Computed values

compound & space group & method & softest optical mode frequency at q = 0 (negative if unstable) [1/cm] \\
\hline
TiGeO$_4$ & Cmmm, No. 65 & MACE-MPA-0 (machine-learned potential) & 107.7 \\